DFT results

DFT-PBE predicts that Rh6Ge4Bi [P-6m2] has an energy of formation of -0.44 eV per atom.